[DFT (r2SCAN)] MoSeTe in R3m, two-dimensional crystal, 1-layer slab (remark: doubtful: it includes the strain energy of another functional's geometry): enthalpy of formation = -0.5 eV/atom
[PET-OMAD-S (machine-learned potential)] In₂GaSb₂As in Imm2: enthalpy of formation = -0.1 eV/atom